{"formula": "the aqueous cleavage of the Si-Si bond of Si(OH)-Si across the dimer of a nine-atom cage cut from Si(100) and capped with H (a cluster model of silicon) by F⁻", "case": "3 further explicit waters, etchant at 1 mol/L, associative path", "xc": "PBE0-D3(BJ)/SMD//B3LYP-D4", "remark": "this method missed its lab check", "Gibbs free energy of the reactant complex relative to the separated reactants at 25 °C [kJ mol⁻¹]": 17.1, "G_rel of the 1st TS (forming Si–F bond, 25 °C, zero at separated reactants) [kJ mol⁻¹]": 76.8, "free-energy difference at 25 °C (first intermediate, an adduct, minus separated reactants) [kJ mol⁻¹]": 32.8, "free energy of the second transition state (Si–Si bond breaking) with respect to the isolated reactants at 25 °C [kJ mol⁻¹]": 42.4, "Gibbs energy of the 2nd intermediate with respect to the infinitely separated reactants at 25 °C (bond ruptured, new group attached to the centre) [kJ mol⁻¹]": 31.1, "relative Gibbs energy of the third transition state (hydrogen transfer, 25 °C, separated reactants = 0) [kJ mol⁻¹]": 38.3}
{"formula": "Mo₃Al", "sg": "Pm3̄n, no. 223", "case": "Mg_Al", "xc": "RPBE", "remark": "not checked against measurements", "formation energy above that of the most favorable Mg site, at the Mo-rich extreme where the formation energy of a native defect falls to zero [eV]": 0.00, "formation energy above that of the most favorable Mg site, at the Al-rich extreme where the formation energy of a native defect falls to zero [eV]": 0.78, "defect formation energy relative to the lowest-energy Mg site, with chemical potentials halfway between their extremes [eV]": 0.00}
{"formula": "reactant complex (RC) of the protolysis IrCl₃(g) + CH₃OH(g) → Ir(CH₃O)Cl₂(g) + HCl(g)", "case": "triplet state", "xc": "r2SCAN-D4//ωB97X-D3(BJ)", "remark": "not checked against measurements; strong spin-orbit coupling is left out", "ΔH(298 K) relative to separated reactants [kJ mol⁻¹]": -116.8}
{"formula": "amorphous SiO2 with 4.1 OH per nm²", "case": "reaction O-H* + AlMe2(OiPr) → O-AlMe2* + iPrOH (AlMe2(OiPr) = isopropoxodimethylaluminium) at a full inhibitor layer of acetic acid (bound by AcOH + OH* → C2H3O2* + H2O; 3.4 per nm²), 1.45 nm² cell, gas at 10 Pa", "xc": "transition-state theory on r2SCAN+rVV10", "remark": "not checked against measurements; one patch of a glass that a learned potential made; the slab has a lower form; with estimated vibrations", "250 °C desorption rate constant of the gaseous product, as log10(k/s⁻¹)": 12.9, "log10 of the reaction probability at 250 °C": -3.2}
{"formula": "Cl at the coincidence-site interface joining Ir(111) to TiN(001)", "case": "1.02 nm² of interface per solute atom, surface cell ratio 16:11, relative rotation 4.3°, residual TiN strain 3.6% / 0.3%", "xc": "DFT (r2SCAN)", "remark": "this method missed its lab check; an idealized interface, with no sites tried inside the TiN", "Δ(2γ_int) per solute atom in the Rice-Wang model, solute on the Ir fracture surface (negative = embrittling) [eV]": -3.92, "areal change in interface separation energy caused by the solute, solute left on the Ir surface [J/m²]": -0.61}
{"formula": "niobium–molybdenum neutral-atom pair in isolation", "case": "head-on impact, CM-frame energies, lowest electronic state obtained", "xc": "scalar-relativistic r2SCAN", "remark": "not checked against measurements", "internuclear separation at closest approach for E = 1 eV [Å]": 1.636, "internuclear separation at closest approach for E = 3 eV [Å]": 1.582, "internuclear separation at closest approach for E = 10 eV [Å]": 1.475, "internuclear separation at closest approach for E = 30 eV [Å]": 1.323, "internuclear separation at closest approach for E = 100 eV [Å]": 1.111, "internuclear separation at closest approach for E = 300 eV [Å]": 0.902}
{"formula": "gaseous SnH(OMe)", "case": "name: hydrido(methoxo)tin", "xc": "B2GP-PLYP-D3(BJ)//ωB97X-D3(BJ)", "remark": "not checked against measurements", "vertical IP [eV]": 9.01, "adiabatic IP [eV]": 8.54, "EA_v [eV]": 0.66, "adiabatic EA [eV]": 0.84, "vertical detachment energy (VDE) of the anion [eV]": 0.95}
{"formula": "the reaction CH3CH2CH3* → CH3CH2CH2* + H* on Ni/Si-terminated NiSi(111)", "xc": "r2SCAN+rVV10//rev-vdW-DF2", "remark": "the same calculation in rev-vdW-DF2 missed its lab check", "activation energy from the adsorbed reactant [eV]": 1.05, "transition-state energy referenced to the vapor-phase reactant [eV]": 0.70}
{"formula": "2H-molybdenum(IV) sulfide", "sg": "P6₃/mmc, no. 194", "case": "Zr_Mo, under the most favourable growth conditions for the dopant, Δμ_Zr = -2.75 eV and Δμ_Mo = -0.32 eV relative to the elemental phases", "xc": "r2SCAN+rVV10 with HSE06 band edges", "remark": "not checked against measurements", "energy of formation for net charge 0 with the electron chemical potential at the VBM [eV]": 1.62, "energy of formation for net charge -1 with the electron chemical potential at the VBM [eV]": 1.99, "energy of formation for net charge -2 with the electron chemical potential at the VBM [eV]": 2.79, "E_form (EF at midgap) [eV]": 1.25}
{"formula": "bare monoclinic HfO2(-111)", "case": "ordered monolayer of the amine C6H7N (R-NH2 → RNH2*, R = phenyl), 2.29 molecules per nm², 1 per cell", "xc": "optB88-vdW on rev-vdW-DF2 geometries", "remark": "this kind of calculation missed its lab check; such changes were mostly too negative", "work function change upon coating (vacuum level shift, no band bending) [eV]": -1.24}
{"formula": "lead sulphide (PbS)", "sg": "Fm3̄m, no. 225", "case": "slip by 1/2[1-10] on (111)", "xc": "HSE06 on r2SCAN geometries", "remark": "not checked against measurements; the crystal is soft or unstable, so it depends on the cell's height", "γus (normal relaxation only) [mJ/m²]": 489}
{"formula": "gas-phase reaction TeMe2 → TeMe + Me", "xc": "CCSD(T)//PBE0-D3(BJ)", "remark": "spin-orbit coupling is treated only roughly", "bond strength as the dissociation enthalpy at T = 298 K [kJ mol⁻¹]": 219.6}
{"formula": "Mo(NH₃)I* → MoI* + NH₃* on the Mo/N-terminated β-Mo₂N(001) surface", "xc": "harmonic transition-state theory on optB88-vdW//rev-vdW-DF2", "remark": "the same calculation in rev-vdW-DF2 missed its lab check on barriers", "log₁₀ of the forward rate constant kf (s⁻¹) at 200 °C": 4.7, "log₁₀ of the forward rate constant kf (s⁻¹) at 300 °C": 6.1, "log₁₀ of the forward rate constant kf (s⁻¹) at 400 °C": 7.0}
{"formula": "Ru(CH3C(O)CHC(CH2)O)(acac)2 adsorbed on Ru(0001) precovered with 15.7 Si per nm²", "case": "1.59 nm² cell, acac: acetylacetonate", "xc": "RPBE//rev-vdW-DF2", "remark": "the same calculation in rev-vdW-DF2 missed its lab check on clean surfaces; close to its periodic image, so may depend on the cell's size; the search may have missed a lower arrangement of the layer; it binds differently on the clean surface", "coverage-induced change in adsorption energy from the clean surface (positive if weaker) [eV]": -0.49}
{"formula": "1L-In₂S₃ (α-In₂Se₃ type)", "case": "relaxed from a polar start, fourfold metal below and sixfold above", "xc": "DFT (r2SCAN)", "remark": "not checked against measurements; another form is lower than the polar one", "computed bandgap energy [eV]": 1.6}
{"formula": "Cu₃Al", "sg": "Pmmn, no. 59", "case": "Cu on Al's site paired with one Al vacancy, with b the longer of the a and b axes", "xc": "DFT (r2SCAN)", "remark": "this method missed its lab check on diffusion in compounds; its lowest form is Cu vacancy plus 2 × Cu on Al's site; a lower path may exist", "Em along c [eV]": 1.07, "activation energy for diffusion along c (formation + migration), stoichiometric crystal at 300 °C [eV]": 2.73, "migration barrier along the c axis relative to the lowest metastable state on the path [eV]": 0.89, "saddle-point energy relative to the unreconstructed defect, along c [eV]": 0.89}
{"formula": "BaZn2", "sg": "C2/c", "case": "r2SCAN structure, axes c < b < a", "xc": "hybrid DFT (HSE06)", "remark": "in the main functional it relaxed into a higher symmetry", "⟨vF⟩ [×10⁵ m/s]": 6.18}
{"formula": "initially bare CoSi2(111), ending in a Si-Co-Si trilayer, after adsorbing 24.6 F per nm²", "case": "cell area 1.10 nm²", "xc": "r2SCAN+rVV10", "remark": "a rebuilt layer, which a real surface needn't reach", "work function (WF) [eV]": 7.05, "ΔΦ relative to the unmodified surface [eV]": 1.72}
{"formula": "Sc,Ta-codoped polar orthorhombic ZrO₂ (Pca2₁) with 3.12% Sc and 3.12% Ta on the cation sites", "case": "unstressed, one Zr₃₀ScTaO₆₄ SQS, uniform polarization inversion, polar → tetragonal → reversed polar", "xc": "r2SCAN+rVV10", "remark": "this method missed its lab check; real films switch at far lower fields", "intrinsic coercive field for forward switching, from the steepest slope of the energy path [MV/cm]": 10.8, "intrinsic switching field from the maximum slope of the energy path, backward [MV/cm]": 11.1}
{"formula": "the reaction cyclo[CH(O)CH2CH2CHCHCH2CH2CH]* → cod* + O* on Rh(111)", "case": "cod: 1,5-cyclooctadiene", "xc": "harmonic transition-state theory on RPBE//rev-vdW-DF2", "log₁₀ of the forward rate constant kf (s⁻¹) at 200 °C": 4.4, "log₁₀ of the forward rate constant kf (s⁻¹) at 300 °C": 5.9, "log₁₀ of the forward rate constant kf (s⁻¹) at 400 °C": 7.0, "base-10 logarithm of the per-site reverse rate constant in s⁻¹ at 300 °C and unit coverages": 0.2}
{"formula": "dissociation of GeH₃Cl into GeH₂Cl and H in the gas phase", "xc": "CCSD(T)//ωB97X-D3(BJ)", "remark": "not checked against measurements", "0 K bond dissociation energy [eV]": 3.56}
{"formula": "otherwise H-saturated Si(001)(2×1)", "case": "reaction Si2H5* + H* → SiH2* + SiH4(g) (elimination from an adsorbed fragment; the group's SiH3 leaves with the other site's H, and its Si atom bonds to that site) at the two atoms of one dimer (Ge-Si2H5 and Ge-H), surface supercell of 2.36 nm²", "xc": "RPBE//r2SCAN+rVV10", "remark": "not checked against measurements; a lower path may exist", "activation energy barrier (Ea) [eV]": 2.15, "activation energy of the reverse reaction starting from the adsorbed products [eV]": 1.06, "effective energy barrier including the desorption step (largest climb from any state to any later state) [eV]": 2.22}
{"formula": "reactant complex of the gas-phase oxidative addition Rh(acac)(CO) + SiH2Cl2 → RhH(SiHCl2)(acac)(CO)", "case": "singlet; acac: acetylacetonate", "xc": "PW6B95-D3(BJ)//ωB97X-D3(BJ)", "remark": "not checked against measurements", "ΔH(298 K) relative to separated reactants [kJ mol⁻¹]": -83.9}
{"formula": "(La, Al) co-substituted perovskite CaTiO₃ (2 La on Ca sites and 2 Al on Ti sites per 8 formula units)", "case": "one special quasirandom structure, stress-free, space group P1, pseudo-cubic axes ordered a ≤ b ≤ c", "xc": "r2SCAN+rVV10", "remark": "not checked against measurements; the perovskite cell's tilts and polarity may come from its cation order; includes local shifts around the defects", "site-averaged Ti polar displacement δa [Å]": 0.010, "mean polar displacement Δ_Ti along b [Å]": 0.021, "site-averaged Ti polar displacement δc [Å]": 0.032}
{"formula": "gas-phase dissociative ionization e⁻ + AlF3(NHMe2) → AlF3 + HNMe2⁺ + 2 e⁻", "xc": "r2SCAN-D4//ωB97X-D3(BJ)", "remark": "not checked against measurements", "thermochemical threshold at 0 K [eV]": 9.90}
{"formula": "non-polar orthorhombic (Pbcn) HfO2 with Ce on 6.25% of the cation sites", "case": "clamped to the polar phase's (001) plane at 0% biaxial strain, in its own lowest orientation, one quasi-random Hf30Ce2O64 cell", "xc": "HSE06 on r2SCAN+rVV10 geometries", "remark": "not checked against measurements", "highest occupied level relative to that of the polar Pca2_1 film, aligned at the anions [eV]": -0.35, "conduction-band-minimum shift from the polar Pca21 film's value, anion-aligned [eV]": -0.22}
{"formula": "In2O3 (Ia-3) with Zr on 3.12% of the In sites (9.5×10²⁰ cm⁻³)", "case": "periodic array of neutral dopants, site beside 6 O, at the undoped r2SCAN lattice, site symmetry 2, no spin-orbit coupling", "xc": "LAK on r2SCAN geometries", "remark": "the same calculation in HSE06 missed its lab check; another form is close in energy, and other methods may prefer it", "rigid-band blue shift of the absorption edge of the undoped host at the same electron density [eV]": 1.184, "m*e,opt of the undoped host in the RBA at matched carrier density [m0]": 0.392, "unscreened plasma frequency ħω_p (rigid-band model of the undoped host, same electron density) [eV]": 1.83}
{"formula": "pyrrole adsorbed on bare C54-TiSi2(001)", "case": "coverage 0.64 per nm², intact", "xc": "r2SCAN+rVV10", "remark": "the thin slab distorts; the surface is metastable, as it has a lower form", "total Bader charge summed over the adsorbate atoms, net of nuclear charge [e]": -1.32, "Φ(with adsorbate) − Φ(without adsorbate) [eV]": -0.34}
{"formula": "Hf₂Si₂O₅N₂ in non-crystalline form", "case": "reaction Hf-N + H2O → Hf-OH + H-N of one molecule with one Hf-N bond, one typical 2.08 Å bond, attacked Hf coordination: 5 O + 2 N, leaving N coordination: 1 Si + 2 Hf, angles to the bond at that N: 106°, 122°", "xc": "rev-vdW-DF2 on r2SCAN+rVV10 geometries", "remark": "not checked against measurements; a learned potential made the glass; other bonds change too; the search is unsure in glasses with a metal", "pre-reaction complex (PRC) formation energy from the free gas molecule and the empty glass host [eV]": -0.68}
{"formula": "a-SiOCN containing 11 at.% H (Si₄₀O₄₀N₁₈C₁₀H₁₄ cell)", "case": "reaction Si-N + HF → Si-F + H-N of one molecule with one Si-N bond, one reaction site chosen for a low transition state: 1.73 Å bond, attacked Si with 2 O, 1 N and 1 C nearest neighbors, leaving N 3-fold coordinated by Si at 107° and 135° to the bond", "xc": "PBE0-D3(BJ) on r2SCAN+rVV10 geometries", "remark": "the same calculation in r2SCAN+rVV10 missed its lab check on reaction energies; the glass is a bond-switching model; the attacked bond doesn't fully break", "E(product) − E(empty glass) − E(free molecule) [eV]": -0.12}
{"formula": "am-Ga₂O₃", "case": "H atom (neighbours Ga at 1.62 Å (which has 4 O), Ga at 2.04 Å (4 O), Ga at 2.18 Å (4 O); nearest O at 2.44 and 2.45 Å) at an O vacancy holding one H (charge +1; as H on metal; the missing O was bonded to 3 Ga; nearest metals Ga at 1.7 Å, Ga at 2.0 Å, Ga at 2.0 Å, Ga at 2.9 Å and Ga at 3.1 Å)", "xc": "LAK on r2SCAN geometries", "remark": "such values missed their lab check, which had only other elements; a learned potential made the glass", "²H C_Q [MHz]": 0.071, "asymmetry parameter η of the electric field gradient tensor": 0.34}
{"formula": "gaseous SiFI3", "case": "name: fluorotriiodosilane", "xc": "ωB97M-V without VV10//ωB97X-D3(BJ)", "remark": "not checked against measurements", "orientationally averaged static electronic polarizability [Å3]": 19.0}